First-principles data

At the SCAN level, cubic lanthanum aluminum oxide (Pm-3m, cubic) (+0.8% [111] uniaxial strain) shows a strain energy Es of 0.839 meV per atom and a uniaxial stress (tension positive) of 3.120 GPa.